According to DD-PBE0, oxygen vacancy in amorphous Ga–Zn–O (Ga:Zn = 1:2) (model 1 (156 atoms/cell), Fermi level at EC, reservoir ½O2) (remark: a learned potential made the glass; not checked against measurements) has a lowest formation energy plus long-range migration barrier (charge +2) of 5.57 eV.
At the HISS level, hydrogen interstitial defect in amorphous In-Ga-Zn oxide of metal composition In:Ga:Zn = 2:3:1 (model 4 (174 atoms/cell), Fermi level at EC, reservoir ½H2) (remark: a learned potential made the glass; the activation energy is too high, to judge by measurements) shows a lowest formation energy plus long-range migration barrier (charge +1) of 0.71 eV.
At the HSE06 (relaxed in HSE06) level, hydrogen interstitial defect in amorphous In-Ga-Zn oxide of metal composition In:Ga:Zn = 5:1:6 (model 6 (162 atoms/cell), Fermi level at EC, reservoir ½H2) (remark: a learned potential made the glass; the activation energy is too high, to judge by measurements) shows a lowest formation energy plus long-range migration barrier (charge +1) of 0.21 eV.
At the r2SCAN meta-GGA level, hydrogen interstitial defect in amorphous In-Ga-Zn oxide of metal composition In:Ga:Zn = 5:1:3 (sample-averaged, EF = CBM, ½H2 reference) (remark: a learned potential made the glass; the activation energy is too high, to judge by measurements) shows a lowest formation energy plus long-range migration barrier (charge +1) of -0.16 eV.